First-principles data

When an aluminum-on-nitrogen antisite in 2H-AlN (total spin moment of 2 μB in the 0 charge state and 1 μB in the -1 charge state) is calculated with r2SCAN (remark: such values missed their lab check), the relaxation energy in charge state 0, from the equilibrium geometry of charge state -1 is 0.67 eV, the Huang–Rhys factor in charge state 0, starting from the geometry of charge state -1 is 13, the effective phonon energy ħΩ in charge state 0, along the 0/-1 configuration coordinate is 41 meV, the relaxation energy in charge state -1, from the equilibrium geometry of charge state 0 is 0.66 eV, the Huang–Rhys factor in charge state -1, starting from the geometry of charge state 0 is 13 and the effective phonon energy ħΩ in charge state -1, along the 0/-1 configuration coordinate is 41 meV. We ran RPBE on r2SCAN geometries on vacancy-assisted nickel migration in OsAl (space group Pm-3m) (substitutional on the Al site, paired with an Al vacancy, chemical potentials limited by the elemental phases or spontaneous vacancy formation, competing compounds neglected) (remark: the same calculation in r2SCAN missed its lab check; an upper bound; diffusion in real samples may be far faster) and found that its diffusion activation energy at the equilibrium vacancy concentration under Os-rich conditions is 5.50 eV and its diffusion activation energy at the equilibrium vacancy concentration under Al-rich conditions is 6.22 eV.